DFT results

When HfSnSe2Te2 (Pm) (-2.4% biaxial strain in the (100) plane) is calculated with DFT (LDA), the electronic DOS in a window of about ±0.2 eV centered on the Fermi energy is 0.219 states/eV per atom. When Cd3O2Se (P-3m1) is calculated with LAK, the electronic DOS in a window of about ±0.2 eV centered on the Fermi energy is 0.112 states/eV per atom. We ran DFT-r2SCAN on VHf (#187) and found that its electronic DOS in a window of about ±0.2 eV centered on the Fermi energy is 1.174 states/eV per atom, its average band velocity magnitude at E_F is 2.453 10⁵ m/s, its spin polarisation near the Fermi level is 42.04 % and its highest spin magnetic moment among all atomic sites is 1.509 μB. When Au₂B₃ (#194) is calculated with MS2 (remark: doubtful), the electronic DOS in a window of about ±0.2 eV centered on the Fermi energy is 0.306 states/eV per atom. We ran SCAN on Cd₅S₂Se₂Te (#107) and found that its electronic DOS in a window of about ±0.2 eV centered on the Fermi energy is 0.087 states/eV per atom. We ran DFT-PBEsol on ZrHfN₂ (#123) (external pressure of 3 GPa) and found that its electronic DOS in a window of about ±0.2 eV centered on the Fermi energy is 0.303 states/eV per atom and its average band velocity magnitude at E_F is 10.23 10⁵ m/s. We ran WC on CoNiGeSi (P21) (+1.6% biaxial strain in the (001) plane, other dimensions held) and found that its electronic DOS in a window of about ±0.2 eV centered on the Fermi energy is 0.486 states/eV per atom, its strain energy is 7.815 meV per atom and its mean biaxial stress (tension positive) is 6.236 GPa. We ran DFT-PBEsol on Sn4SiGe3 (Pm) and found that its electronic DOS in a window of about ±0.2 eV centered on the Fermi energy is 0.124 states/eV per atom. When a sheet of NbWS2Se2 is calculated with GFN1-xTB (tight binding), the electronic DOS in a window of about ±0.2 eV centered on the Fermi energy is 0.711 states/eV per atom. We ran vdW-DF-C09 on orthorhombic NiGe (Pnma) and found that its electronic DOS in a window of about ±0.2 eV centered on the Fermi energy is 0.311 states/eV per atom. We ran WC on NiCo₂Fe (#187) and found that its electronic DOS in a window of about ±0.2 eV centered on the Fermi energy is 1.086 states/eV per atom, its average band velocity magnitude at E_F is 2.600 10⁵ m/s, its spin polarisation near the Fermi level is -59.81 % and its highest spin magnetic moment among all atomic sites is 2.281 μB. When Ta5Al2C3 (R-3m) (+1% biaxial strain in the (0001) plane) is calculated with BLYP, the electronic DOS in a window of about ±0.2 eV centered on the Fermi energy is 0.250 states/eV per atom. When IrO2 (P42/mnm) (-1% uniaxial strain along [001]) is calculated with DFT-r2SCAN, the electronic DOS in a window of about ±0.2 eV centered on the Fermi energy is 0.473 states/eV per atom, the strain energy is 1.708 meV per atom and the uniaxial stress (+ tensile, − compressive) is -5.143 GPa. We ran rev-vdW-DF2 on Cr₂SeTe (#99) (+2.4% strain along the [100] axis, no transverse cell relaxation) and found that its electronic DOS in a window of about ±0.2 eV centered on the Fermi energy is 0.794 states/eV per atom, its average band velocity magnitude at E_F is 2.183 10⁵ m/s, its spin polarisation near the Fermi level is 42.84 %, its highest spin magnetic moment among all atomic sites is 0.536 μB, its strain energy is 3.880 meV per atom and its uniaxial stress (+ tensile, − compressive) is 2.380 GPa. We ran PBE+rVV10L on Au₄Fe (#166) and found that its electronic DOS in a window of about ±0.2 eV centered on the Fermi energy is 0.605 states/eV per atom, its spin polarisation near the Fermi level is -51.36 % and its highest spin magnetic moment among all atomic sites is 2.966 μB. When Ag4PdNiSn2 (Pm) (+3% biaxial strain in the (001) plane) is calculated with DFT-PBE, the electronic DOS in a window of about ±0.2 eV centered on the Fermi energy is 0.454 states/eV per atom. When Sn₅C₃Ge₂ (#156) is calculated with optB88-vdW, the electronic DOS in a window of about ±0.2 eV centered on the Fermi energy is 0.244 states/eV per atom. When alpha-tungsten monoboride (#141) (-0.8% (001) biaxial strain) is calculated with SCAN, the electronic DOS in a window of about ±0.2 eV centered on the Fermi energy is 0.277 states/eV per atom. We ran SCAN on AlMg (#221) and found that its electronic DOS in a window of about ±0.2 eV centered on the Fermi energy is 0.360 states/eV per atom and its energy relative to the CuPt-type phase is 48.08 meV per atom. When Nb₂CN (#156) is calculated with r2SCAN+rVV10, the electronic DOS in a window of about ±0.2 eV centered on the Fermi energy is 0.630 states/eV per atom. We ran DFT-PBE on C15 CaIr2 (Fd-3m) and found that its electronic DOS in a window of about ±0.2 eV centered on the Fermi energy is 0.998 states/eV per atom. We ran DFT-r2SCAN on Pt₃Co₃Mg₂C₂ (#115) and found that its electronic DOS in a window of about ±0.2 eV centered on the Fermi energy is 0.313 states/eV per atom, its spin polarisation near the Fermi level is -27.31 % and its highest spin magnetic moment among all atomic sites is 1.712 μB. We ran DFT-r2SCAN on MoReO₆ (#123) and found that its electronic DOS in a window of about ±0.2 eV centered on the Fermi energy is 0.159 states/eV per atom. When Mo₃WN₄ (#187) is calculated with LDA (VWN), the electronic DOS in a window of about ±0.2 eV centered on the Fermi energy is 0.374 states/eV per atom. When Mn₂SeTe (#160) is calculated with DFT-PBEsol (remark: not the ground state; doubtful), the electronic DOS in a window of about ±0.2 eV centered on the Fermi energy is 0.362 states/eV per atom and the spin polarisation near the Fermi level is -38.28 %. When W₂NbTa (#10) is calculated with DFT-PBE, the electronic DOS in a window of about ±0.2 eV centered on the Fermi energy is 0.728 states/eV per atom. We ran DFT-PBE on delta-tungsten mononitride and found that its electronic DOS in a window of about ±0.2 eV centered on the Fermi energy is 0.517 states/eV per atom and its average band velocity magnitude at E_F is 7.007 10⁵ m/s. We ran DFT (LDA) on a sheet of ReSSe (on the lattice of WSSe) and found that its electronic DOS in a window of about ±0.2 eV centered on the Fermi energy is 1.042 states/eV per atom. We ran DFT (LDA) on TlAuCs₂I₆ (#123) and found that its electronic DOS in a window of about ±0.2 eV centered on the Fermi energy is 0.252 states/eV per atom. When In₂Ag (#160) (under uniaxial strain of +1.5% in the [112̄0] direction) is calculated with rVV10 (remark: doubtful: the cells may differ in a second way, such as a distortion that only some of them made, so their differences needn't come from the stated change), the electronic DOS in a window of about ±0.2 eV centered on the Fermi energy is 0.388 states/eV per atom. When GaMnSe₂I (#10) is calculated with DFT (LDA) (remark: not the ground state), the electronic DOS in a window of about ±0.2 eV centered on the Fermi energy is 0.417 states/eV per atom, the spin polarisation near the Fermi level is -7.89 % and the highest spin magnetic moment among all atomic sites is 4.011 μB. When MnPtCoFe (#47) is calculated with BLYP (remark: not the ground state), the electronic DOS in a window of about ±0.2 eV centered on the Fermi energy is 1.510 states/eV per atom, the average band velocity magnitude at E_F is 2.602 10⁵ m/s, the spin polarisation near the Fermi level is 42.00 % and the highest spin magnetic moment among all atomic sites is 2.005 μB.